stannite copper zinc silicon sulfide, (110) plane strained biaxially by -0.8% | DFT (r2SCAN) | lattice strain Δd/d0 of the (110) planes 0.647 %
tetragonal Co5 Pd1 (P4/mmm), (110) plane strained biaxially by +3% | DFT-PBEsol | lattice strain Δd/d0 of the (110) planes -3.609 %
tetragonal As4 Ca1 Li2 Zr1 (P4mm), (110) plane strained biaxially by +1.5% | DFT (r2SCAN) | lattice strain Δd/d0 of the (110) planes -0.853 %
tetragonal Au1 Cd2 Co2 Rh1 Ta2 (P-4m2), (110) plane strained biaxially by +1% | DFT-PBEsol | lattice strain Δd/d0 of the (110) planes -0.888 %
ThSi2-type yttrium disilicide, (110) plane strained biaxially by +1% | DFT (r2SCAN) | lattice strain Δd/d0 of the (110) planes -0.673 %
tetragonal Hf3 O10 Sr4 (I4/mmm), (110) plane strained biaxially by +1% | DFT (r2SCAN) | lattice strain Δd/d0 of the (110) planes -0.706 %
tetragonal Ge1 Ir8 (I4/mmm), (110) plane strained biaxially by +3% | DFT (r2SCAN) | lattice strain Δd/d0 of the (110) planes -3.591 %
Ti4CoCu (P4/mmm), -1% biaxial strain in the (110) plane | DFT-PBEsol | lattice strain Δd/d0 of the (110) planes 1.025 %
Ti3Mo5 (P4/mmm), -1.2% biaxial strain in the (110) plane | DFT (r2SCAN) | lattice strain Δd/d0 of the (110) planes 1.473 %
tetragonal Hf1 Sb1 V1 (I4/mmm), (110) plane strained biaxially by +1% | DFT (r2SCAN) | lattice strain Δd/d0 of the (110) planes -0.398 %
tetragonal Au3 Cu1 La2 Sn4 (P-4m2), (110) plane strained biaxially by +0.8% | DFT (r2SCAN) | lattice strain Δd/d0 of the (110) planes -0.802 %
n = 2 Ruddlesden–Popper Sr3Ti2O7, (110) plane strained biaxially by -4.5% | DFT (r2SCAN) | lattice strain Δd/d0 of the (110) planes 3.041 %
tetragonal Cl1 F1 Na1 (I4/mmm), (110) plane strained biaxially by -0.8% | hybrid DFT (HSE06) | lattice strain Δd/d0 of the (110) planes 0.668 %
stannite Cu2CdSnTe4, (110) plane strained biaxially by -1.2% | DFT (r2SCAN) | lattice strain Δd/d0 of the (110) planes 0.959 %
tetragonal Ba2 F2 O2 Pt1 (I4/mmm), (110) plane strained biaxially by -3.6% | DFT (r2SCAN) | lattice strain Δd/d0 of the (110) planes 3.124 %
tetragonal Ga1 Si1 Sn1 Y1 (P4/mmm), (110) plane strained biaxially by +1% | DFT (r2SCAN) | lattice strain Δd/d0 of the (110) planes -0.622 %
tetragonal ordered Co3Al0.5Ga0.5 (P4/mmm), (110) plane strained biaxially by -0.75% | DFT-PBEsol | lattice strain Δd/d0 of the (110) planes 0.841 %
tetragonal Nb2 Si2 Ta1 (P4/mbm), (110) plane strained biaxially by +0.8% | DFT (r2SCAN) | lattice strain Δd/d0 of the (110) planes -0.528 %
tetragonal Cu1 Ni4 Pt4 (I4/mmm), (110) plane strained biaxially by -1.5% | DFT-PBEsol | lattice strain Δd/d0 of the (110) planes 1.948 %
tetragonal Hg2 Mg1 S1 Te2 (I-4m2), (110) plane strained biaxially by +0.5% | hybrid DFT (HSE06) | lattice strain Δd/d0 of the (110) planes -0.679 %
tetragonal As1 Bi1 Tl2 (I-42d), (110) plane strained biaxially by +1.2% | DFT (r2SCAN) | lattice strain Δd/d0 of the (110) planes -0.979 %
tetragonal Mg1 O3 Zn2 (I-4m2), (110) plane strained biaxially by +2% | DFT-PBEsol | lattice strain Δd/d0 of the (110) planes -3.112 %
CoNiIn12 (I4/mmm), -1.5% biaxial strain in the (110) plane | DFT (r2SCAN) | lattice strain Δd/d0 of the (110) planes 1.337 %
tetragonal Cl2 Rb1 (I4/mmm), (110) plane strained biaxially by +3% | hybrid DFT (HSE06) | lattice strain Δd/d0 of the (110) planes -0.364 %